Within HISS, the (001) surface of low-temperature orthorhombic NaCN (space group Pmmn) (14.6 Å film) (remark: doubtful: it includes the strain energy of another functional's geometry) is found to have a surface energy of 0.45 J/m2. Within SCAN+rVV10, Tl4InBr5 (space group I4/m) is found to have a hole mass (harmonic mean over directions) of 0.553 m_e.